With B2GP-PLYP-D3(BJ)//ωB97X-D3(BJ), we obtain for gaseous MoCp2F2 (name: bis(cyclopentadienyl)difluoromolybdenum) (remark: not checked against measurements) a vertical ionization energy of 6.60 eV, an adiabatic ionization energy of 6.29 eV, an adiabatic electron affinity (the anion is rearranged) of 0.79 eV and an anion vertical detachment energy (the anion is rearranged) of 2.50 eV.
With PBE0-D3(BJ)//ωB97X-D3(BJ), we obtain for gaseous SiCl2(OH)2 (name: dichlorodihydroxysilane) (remark: not checked against measurements) a vertical ionization energy of 11.32 eV, an adiabatic ionization energy of 10.82 eV, an adiabatic electron affinity of 0.23 eV and an anion vertical detachment energy of 2.86 eV.
Calculations on gaseous Mo(OMe) (name: methoxomolybdenum) with r2SCAN-D4//ωB97X-D3(BJ) (remark: not checked against measurements; an electronic state is unsure) yield a vertical ionization energy of 7.36 eV.
With B2GP-PLYP-D3(BJ)//ωB97X-D3(BJ), we obtain for gaseous GaH2(NH3) (name: amminedihydridogallium) (remark: not checked against measurements) a vertical ionization energy of 6.55 eV, an adiabatic ionization energy of 5.52 eV, an adiabatic electron affinity (the anion is in loosely held pieces) of 0.62 eV and an anion vertical detachment energy (the anion is in loosely held pieces) of 1.69 eV.
Calculations on gaseous GaMe(nBu) (name: butyl(methyl)gallium) with CCSD(T)//ωB97X-D3(BJ) (remark: not checked against measurements) yield a vertical ionization energy of 6.67 eV, an adiabatic ionization energy of 5.61 eV, a vertical electron affinity of 0.61 eV, an adiabatic electron affinity of 1.13 eV and an anion vertical detachment energy of 1.41 eV.
Calculations on gaseous Si(iBu)Cl3 (name: trichloro(isobutyl)silane) with ωB97M-V//ωB97X-D3(BJ) (remark: not checked against measurements) yield a vertical ionization energy of 10.83 eV, an adiabatic ionization energy of 9.92 eV and an anion vertical detachment energy of 2.44 eV.
With B2GP-PLYP-D3(BJ)//ωB97X-D3(BJ), we obtain for gaseous BH (name: boron monohydride) a vertical ionization energy of 9.52 eV and an adiabatic ionization energy of 9.51 eV.
Calculations on gaseous ReS2 (name: rhenium disulfide) with r2SCAN-D4//ωB97X-D3(BJ) (remark: not checked against measurements) yield a vertical ionization energy of 8.75 eV, a vertical electron affinity of 2.34 eV, an adiabatic electron affinity of 2.31 eV and an anion vertical detachment energy of 2.43 eV.
With PBE0-D3(BJ)//ωB97X-D3(BJ), we obtain for gaseous MgClBr (name: bromochloromagnesium) a vertical ionization energy of 10.61 eV.
With r2SCAN-D4//ωB97X-D3(BJ), we obtain for gaseous Pd(O2CH)2 (name: bis(formato)palladium) (remark: not checked against measurements) a vertical ionization energy of 9.70 eV, an adiabatic ionization energy of 9.66 eV, a vertical electron affinity of 1.16 eV, an adiabatic electron affinity of 2.23 eV and an anion vertical detachment energy of 3.25 eV.
With B2GP-PLYP-D3(BJ)//ωB97X-D3(BJ), we obtain for gaseous GeCl(NMe2)2 (name: chlorobis(dimethylamido)germanium) (remark: not checked against measurements) a vertical ionization energy of 7.79 eV, an adiabatic ionization energy of 6.35 eV, a vertical electron affinity of 1.57 eV, an adiabatic electron affinity of 2.38 eV and an anion vertical detachment energy of 2.85 eV.
With PBE0-D3(BJ)//ωB97X-D3(BJ), we obtain for gaseous RuCpMe(CO)2 (name: dicarbonyl(cyclopentadienyl)(methyl)ruthenium) (remark: not checked against measurements) a vertical ionization energy of 8.16 eV, an adiabatic ionization energy of 7.76 eV, an adiabatic electron affinity of 0.18 eV and an anion vertical detachment energy of 1.06 eV.